Computed values

Task: estimate the DFT-r2SCAN result for trigonal As2In3Sb (P31m, no. 157).
Answer: cell volume per atom 30.7 A^3/atom

Q: What does DFT-PBEsol give for trigonal CsMnNiCl6 (cesium manganese nickel chloride) (P312, no. 149)?
A: The cell volume per atom is 28.2 A^3/atom.

Task: estimate the DFT-PBEsol result for rhombohedral CaSeTeZn (R3m, no. 160).
Answer: cell volume per atom 30.7 A^3/atom

Q: What does SCAN give for tetragonal Sc-Fe-Co compound Sc2FeCo (P4/mmm, no. 123)?
A: The density of electronic states g(E) within roughly 0.2 eV on either side of the Fermi level is 1.010 states/eV per atom, the mean magnitude of the group velocity on the Fermi surface is 3.300 10⁵ m/s, the electron spin polarization in an energy window around EF is -54.27 % and the maximum local spin moment is 2.021 μ_B.

Task: estimate the PET-OMAD-S (machine-learned potential) result for triclinic AsAuSe2Y4 (P-1, no. 2).
Answer: arithmetic mean of the Voigt and Reuss shear moduli 36.90 GPa, Young's modulus (Voigt–Reuss–Hill average) 95.95 GPa, Γ-point frequency of the computational cell's topmost phonon branch 207.4 1/cm, relative energy vs. P2/m ordering -4.925 meV/atom, Poisson's ratio (Hill) 0.300 and vL (polycrystal) 4.335 km/s

Task: estimate the DFT-PBEsol result for monoclinic CsAlTe2 (cesium aluminum telluride) (C2/c, no. 15).
Answer: conduction-band effective mass 0.76 m₀

Task: estimate the MACE-MPA-0 (machine-learned potential) result for tetragonal Y2BiS2 (yttrium bismuth sulfide) (I4/mmm, no. 139).
Answer: formation energy -1.31 eV atom⁻¹

Q: What does OFR2 give for rhombohedral CaO6RuSb2 (R3, no. 146) (-3% axial strain in the [0001] direction)?
A: The net spin moment is 0.20 μ_B/atom.

Task: estimate the DFT-PBEsol result for Cu2Ag3Sn (Cmmm).
Answer: compression modulus 118 GPa

Task: estimate the DFT-r2SCAN result for tetragonal Cl4I2K2S (I4/mmm, no. 139).
Answer: calculated band gap Eg 1.29 eV

Task: estimate the PET-OMAD-S (machine-learned potential) result for rhombohedral Bi8Te3 (bismuth telluride) (R-3m, no. 166) (external pressure of 8 GPa).
Answer: cell volume per atom 29.4 A^3/atom

Task: estimate the DFT-r2SCAN result for tetragonal Pb2ZnMoO6 (lead zinc molybdenum oxide) (I4/m, no. 87).
Answer: conduction-band effective mass 1.36 m₀